Formula  Space group  Theory  Result  experiment
La5Ti2O12  C2/m  r2SCAN  density 5.66 g/cm³; energy above competing phases 72 meV/atom; cohesive energy 6.84 eV/atom; states at Fermi level 0.42 per eV per atom  -
AgZn$_2$InTe$_4$  #121  r2SCAN+rVV10  density 5.83 g/cm³; energy above competing phases 10 meV/atom; cohesive energy 2.80 eV/atom  -
NaSbSe2  Fd-3m  r2SCAN  density 4.90 g/cm³; energy above competing phases 36 meV/atom; cohesive energy 2.89 eV/atom  NaSbSe2 (β, NaCl type, high-temperature modification, Fm-3m): density = 4.73 g/cm³ (X-ray density)
CsGaC$_7$Sb$_2$  #12  r2SCAN+rVV10  density 4.20 g/cm³; energy above competing phases 42 meV/atom; cohesive energy 5.88 eV/atom; states at Fermi level 0.09 per eV per atom  -